[r²SCAN+U] trigonal Ag2CrO2 (space group #164): width of hyperbolic range = 0.77 eV, mean interband ε2 from 800 to 2500 nm = 11